DFT results

formula, symmetry, system, method, remark, result
vacuum-separated HfO2 (110) slab containing 6 cation planes and constructed from the tetragonal structure (space group P42/nmc), -, "indexed on a 3.6 × 3.6 × 5.2 Å cell, with 2 × (O replaced by 2 F) on each face per 26 Å² cell", LDA on r2SCAN+rVV10 geometries, not checked against measurements, parent-crystal ΔE vs. bulk monoclinic (P21/c) 114.6 meV per cation
Ag, "Fm-3m, #225", H interstitial at the (111) intrinsic stacking fault, r2SCAN (VASP), -, hydrogen Bader net charge at the most energetically favourable site within the fault -0.2 e; distance from H to its nearest Ag neighbour at the most energetically favourable site in the fault 2.077 angstrom; Bader charge of H far from the fault -0.2 e; distance from H to its nearest Ag neighbor in the bulk-like region far from the fault 2.084 angstrom; V_rel (far from the fault) 3.2 Å^3